NbW2Al in P42/mmc by PBEsol -> mass density 12.88 g/cm³, DOS(E_F) 0.42 per eV per atom
BiS2Ta in P63/mmc, #194 by r²SCAN+rVV10 -> net magnetization 0.00 Bohr magnetons per atom
IrLu2NbRu2 in P4/mmm, #123 by PBEsol -> mass density 13.54 g/cm³, DOS(E_F) 0.39 per eV per atom
Cr2F15Li9 in C2/m, #12 by r²SCAN+U -> volume per atom 9.4 Å3/atom
LiRhSSe in P3m1, #156 by r²SCANh -> net magnetization 0.00 Bohr magnetons per atom
Tl2LuSbS4 in R-3m by r2SCAN -> calculated direct band gap 0.78 eV
CuKTe2Zn in I-4m2, #119 by r²SCAN+rVV10 -> volume per atom 26.5 Å3/atom
Ga2Mg3N4 in P-3m1, #164 by HSE06 -> calculated band gap 2.06 eV
molybdenum diphosphide (MoP2) in C2/m, #12 by r²SCAN+rVV10, from the Fermi surface -> average Drude plasma frequency 2.64 eV
AgLu2CuSe4 in P3m1 by HSE06 -> formation energy -1.37 eV/atom
CSbTi2 in P63/mmc, #194 by phonons alone in r²SCAN, at 300 K -> mean free path of conduction electrons at room temperature with the r2SCAN meta-GGA 4.1 nm
CuKNa2O2 in I4mm, #107 by HSE06 -> calculated band gap 3.28 eV
BIO3Pb2 in P321, #150 by at 0 K, r²SCAN+rVV10 -> largest component of the clamped Pockels tensor 2.54 pm/V, maximum n³r (clamped) 23.1 pm/V, constant-strain n³r normalised by the permittivity along the field for the most favourable direction 2.33 pm/V
SrInON in P63mc by r²SCAN with independent particles and r²SCAN's gap, where absorption reaches 1 per μm -> photon energy at α = 1 × 10⁴ cm⁻¹ 1.27 eV
T2-Al2C2Mg in P-3m1, #164 by HSE06 -> calculated band gap 2.50 eV
lithium fluoride (LiF) by r²SCAN, of the electrons alone, at long wavelengths -> birefringence δ 0.000, optical index n 1.413; vs experimental value: refractive index 1.327 (at 5000 nm)
AlAu4 in P213, #198 by r2SCAN -> calculated band gap 0.00 eV; vs experimental value: band gap 0 eV (a metal, no gap)
F2HfK2S2 in Pbam, #55 by r²SCAN+rVV10 -> net magnetization 0.00 Bohr magnetons per atom
LaRu2GaGe in I4mm by PBEsol -> ρ_el-ph (T = 300 K, lowest-resistivity direction) 52.12 μΩ cm, electrical resistivity anisotropy ratio (max/min) 1.03, electron-phonon resistivity at 77 K in the Ziman approximation 10.01 μΩ cm, temperature coefficient of the phonon-limited resistivity at room temperature 0.352 % per K, Drude relaxation time at room temperature 13.8 fs, ħω_p (PBEsol) 2.60 eV
gamma0-lithium magnesium orthosilicate by DD-r²SCANH -> calculated band gap 9.08 eV
AgAu3Cs3Rb in R-3m, #166 by r²SCAN+rVV10 -> formation energy -0.18 eV/atom
Br8CdF32Rb6 in P222, #16 by r²SCAN+rVV10 -> formation energy -1.67 eV/atom
Cs2F4Hg in I4/mmm, #139 by G₀W₀@r²SCAN (with r²SCAN's spin-orbit coupling added) -> calculated spin-orbit-corrected G0W0 minimum direct gap 6.39 eV, calculated offset of the smallest direct gap above the band gap in G0W0 with SOC 1.67 eV
Cl23Li16Nd5S4 in F-43m, #216 by HSE06 (remark: 4f levels left out) -> calculated direct band gap 4.53 eV